crystal  symmetry  system  theory  remark  result
tetragonal TiTaN2  I4_1/amd  Bi atom occupying a Ti lattice site, an ordered alloy  optB86b-vdW on r2SCAN geometries  not checked against measurements  solution energy (against bulk Bi and bulk Ti) 8.86 eV
single interstitial Rh atom in a-GeS2  -  charge 0, mean over cells' lowest sites  PBEsol on r2SCAN geometries  not checked against measurements; a learned potential made the glass; the guest binds to a flaw of the glass in some cells; the glass settled further in some cells  solution energy (against bulk Rh) -0.03 eV; solution energy (against a free Rh atom) -6.70 eV
tetragonal MoSi2 (molybdenum disilicide)  I4/mmm  interstitial B atom, most stable site, B next to 4 Si and 4 Mo, B taken from α-rhombohedral B  PBEsol on rescaled r2SCAN geometries  not checked against measurements  solution energy (without zero-point energy) 2.05 eV
cubic Ni3Si (trinickel silicide)  Pm-3m  iodine trapped by the silicon vacancy, I next to 12 Ni, including the vacancy's formation, I taken from HI with release of H2, removed Si referred to the pure element  PBEsol on rescaled r2SCAN geometries  not checked against measurements  solution energy (without zero-point energy) 4.24 eV; solution energy (with zero-point energy from r2SCAN) 4.26 eV
NbSi2  P6222  In on Nb's site  PBEsol on r2SCAN geometries  not checked against measurements  solution energy (against bulk In and bulk Nb) 4.57 eV
hexagonal TiB2 (titanium diboride)  P6/mmm  interstitial F atom, most stable site, F next to 1 B and 3 Ti, F taken from F2 gas  r2SCAN  not checked against measurements  solution energy (without zero-point energy) 3.72 eV; solution energy (with zero-point energy) 3.79 eV
IrO2  P42/mnm  Ag on Ir's site, rich limits set by the pure elements or spontaneous vacancies, ignoring other compounds  RPBE on r2SCAN geometries  not checked against measurements  solution energy (Ir-rich, Ag from bulk Ag) 2.49 eV; solution energy (O-rich, Ag from bulk Ag) 0.66 eV
orthorhombic Mo2C (dimolybdenum carbide)  Pbcn  In atom occupying a C lattice site  PBEsol on r2SCAN geometries  not checked against measurements  solution energy (against bulk In and diamond) 7.86 eV
isolated Ag atom dissolved in a-SiO2 (OH:Si = 1:6)  -  charge 0, mean over cells' lowest sites  HSE06 on r2SCAN geometries  not checked against measurements; the glass is a bond-switching model; the glass settled further in some cells  solution energy (against a free Ag atom) 0.09 eV
TiSi2  Cmcm  Cr on Si's site, the lowest of the inequivalent sites  r2SCAN  not checked against measurements  solution energy (against bulk Cr and bulk Si) 0.92 eV
MgSiO3 in the amorphous state  -  one Kr atom, at one cell's lowest site, centred 2.69 Å from the nearest atom of the undisturbed glass, closest contact Kr to O 2.85 Å  rev-vdW-DF2 on r2SCAN+rVV10 geometries  not checked against measurements; a learned potential made the glass; bonds of the glass change; counted from a lower form of the glass  solution energy (from the free gas, negative if bound) 0.14 eV
hexagonal HfB2 (hafnium diboride)  P6/mmm  Be atom occupying a Hf lattice site, rich limits set by the pure elements or spontaneous vacancies, ignoring other compounds  optB86b-vdW on r2SCAN geometries  not checked against measurements; may not be converged with the cell's size  solution energy (Hf-rich, Be from bulk Be) 4.27 eV; solution energy (B-rich, Be from bulk Be) 1.14 eV
Ni2Al3  P-3m1  F trapped at a vacancy of Al, the lowest of the inequivalent Al sites, F next to 2 Al, one Ni atom moved from its own site to a site of Al, including the vacancy's formation, F taken from F2 gas, removed Al referred to the pure element  r2SCAN+rVV10 on rescaled r2SCAN geometries  not checked against measurements  solution energy (without zero-point energy) -0.17 eV; solution energy (with zero-point energy from r2SCAN) -0.15 eV
Ti2AlN  P63/mmc  Pt on N's site  PBEsol on r2SCAN geometries  not checked against measurements  solution energy (against bulk Pt and N2) 7.69 eV
Mo3Si  Pm-3n  Pd on Mo's site  PBEsol on r2SCAN geometries  not checked against measurements  solution energy (against bulk Pd and bulk Mo) 1.41 eV
cubic ZrC (zirconium carbide)  Fm-3m  boron trapped by the carbon vacancy, B next to 6 Zr, including the vacancy's formation, B taken from B2H6 with release of H2, removed C referred to the pure element  RPBE on rescaled r2SCAN geometries  not checked against measurements  solution energy (without zero-point energy) 1.21 eV; solution energy (with zero-point energy from r2SCAN) 0.88 eV